With DFT-PBEsol, we obtain for the Σ3 (111) symmetric tilt grain boundary about the [1-10] axis in CsCl-type NiAl, with Ta substituting for Al (1.76 solute atoms per nm²) (remark: not checked against measurements) a segregation energy at the most favourable site relative to the corresponding bulk NiAl site, negative if bound of -0.66 eV.